{"compound": "La2Ag2O5", "space_group": "C2/m", "method": "DFT-PBEsol", "min. optical phonon freq. at Γ (imag. as negative) [cm-1]": 68.74}
{"compound": "CsLi2P", "space_group": "R-3m", "method": "PET-OMat-S (machine-learned potential)", "B0 [GPa]": 20}